Computed values

- Mg2Sc3AlO8 (R-3m, No. 166): SevenNet-l3i5 (machine-learned potential) lowest optical-branch frequency at the BZ center (negative for an imaginary mode) 127.1 1/cm
- C4H5BrN2O (P-1, No. 2), under 1 GPa pressure: r²SCAN+D3(BJ) lowest optical-branch frequency at the BZ center (negative for an imaginary mode) 39.09 1/cm
- Na2YBiO4 (P2/m, No. 10): MACE-MPA-0 (machine-learned potential) lowest optical-branch frequency at the BZ center (negative for an imaginary mode) 56.43 1/cm
- Cu4SrCS (P-6m2): PET-MAD-S 1.6 (machine-learned potential) lowest optical-branch frequency at the BZ center (negative for an imaginary mode) -156.2 1/cm
- C10H4Cl4N2O2 (C2/c, No. 15), under 6 GPa pressure: r²SCAN+D3(BJ) lowest optical-branch frequency at the BZ center (negative for an imaginary mode) 36.85 1/cm
- HfCrIr6 (P4/mmm): MACE-MPA-0 (machine-learned potential) lowest optical-branch frequency at the BZ center (negative for an imaginary mode) 94.38 1/cm
- KIrS2 (P6_3/mmc, No. 194): PET-OMat-S (machine-learned potential) lowest optical-branch frequency at the BZ center (negative for an imaginary mode) 35.78 1/cm
- AlRhCu2Ni2 (Imm2, No. 44): PBEsol lowest optical-branch frequency at the BZ center (negative for an imaginary mode) -33.20 1/cm
- BaAl2TiO6 (R-3, No. 148): SevenNet-l3i5+D3(BJ) (machine-learned potential) lowest optical-branch frequency at the BZ center (negative for an imaginary mode) 70.80 1/cm
- Ru3Ir2PdNi6 (Pmm2, No. 25): PET-OMat-S (machine-learned potential) lowest optical-branch frequency at the BZ center (negative for an imaginary mode) 82.00 1/cm
- NiVO4 (C2/m, No. 12): MACE-MPA-0 (machine-learned potential) lowest optical-branch frequency at the BZ center (negative for an imaginary mode) 98.25 1/cm
- Y4CuAg2In (R-3m, No. 166): PET-MAD-S 1.6 (machine-learned potential) lowest optical-branch frequency at the BZ center (negative for an imaginary mode) 62.40 1/cm
- In4PSb3 (I-42m, No. 121): AM05 lowest optical-branch frequency at the BZ center (negative for an imaginary mode) 44.00 1/cm
- Ca3Al2In4 (C2/m): r2SCAN (remark: doubtful: this method may have relaxed the cell to another structure than the given one) lowest optical-branch frequency at the BZ center (negative for an imaginary mode) 34.85 1/cm
- RbBe4As3 (P4/mmm): PET-OMAD-S (machine-learned potential) lowest optical-branch frequency at the BZ center (negative for an imaginary mode) 69.45 1/cm
- C24H18N6 (P-1), at 1.5 GPa: vdW-DF3-opt1 lowest optical-branch frequency at the BZ center (negative for an imaginary mode) 24.66 1/cm
- C18H10O2 (P21/c): r²SCAN+D3(BJ) lowest optical-branch frequency at the BZ center (negative for an imaginary mode) 23.22 1/cm
- W3Co3Pt2 (Pmm2, No. 25): EAM (force field) lowest optical-branch frequency at the BZ center (negative for an imaginary mode) 52.71 1/cm
- Co2AuCu2In (P3m1): PET-OMat-S (machine-learned potential) lowest optical-branch frequency at the BZ center (negative for an imaginary mode) 86.45 1/cm
- CaAl2Te4 (I422, No. 97): PBEsol lowest optical-branch frequency at the BZ center (negative for an imaginary mode) 48.30 1/cm
- Cu2HgPbS4 (I-42m, No. 121): PET-MAD-S 1.6 (machine-learned potential) lowest optical-branch frequency at the BZ center (negative for an imaginary mode) 46.70 1/cm
- BeCu2TiTe4 (I-4): PET-MAD-S 1.6 (machine-learned potential) lowest optical-branch frequency at the BZ center (negative for an imaginary mode) 53.86 1/cm
- Rh4PdSi2 (R-3m, No. 166): PBEsol lowest optical-branch frequency at the BZ center (negative for an imaginary mode) 128.3 1/cm
- Li6AsBi (P-6m2, No. 187): PET-OMat-S+D3(BJ) (machine-learned potential) lowest optical-branch frequency at the BZ center (negative for an imaginary mode) 59.53 1/cm